Calculations on a surface Ta atom (bonded to 5 N, and to O of the adsorbate; 0.5 Å below the adsorbate-free surface's top heavy atom; one of 2 alike) beside the adsorbed product of the step MoO2Cl2 → MoO2Cl* + Cl* on bare cubic TaN(100), distorted (coverage 0.65 per nm²) with r2SCAN ΔSCF on r2SCAN+rVV10 geometries (remark: its lab check passed, but had no case like this; the thin slab distorts; the surface is metastable, as it has a lower form; the program warned about the relaxation's electronic state; the slab is probably too thin, so it may be 0.4 eV off; its calibration, in a metal, may not carry over; the product may have lower forms) yield an EB(Ta 4f7/2) (EF = 0, calibrated to one experimental line) of 24.33 eV.
Calculations on a surface Ta atom (bonded to 10 Ta, and to Si and Cl of the adsorbate; 0.1 Å above the adsorbate-free surface's top heavy atom; Ta-Ta 2.79 to 3.56 Å, Ta-adsorbate Si 2.50 Å, Ta-adsorbate Cl 2.54 Å) beside reacted SiHCl3 (split into ClSi (on Ta), H (on Ta) and 2 × Cl (on Ta)) on adsorbate-free Ta(110) (coverage 0.81 per nm²) with r2SCAN ΔSCF on r2SCAN+rVV10 geometries (remark: its lab check passed, but had no case like this; other products may be lower) yield an EB(Ta 4f7/2) (EF = 0, calibrated to one experimental line) of 21.92 eV, a Ta 4f7/2 CLS relative to the substrate component of 0.35 eV, a Ta 4f7/2 CLS in the initial-state approximation, relative to the substrate peak of 0.34 eV and a Ta 4f7/2 core-level shift from the substrate line (final-state part only) of 0.01 eV.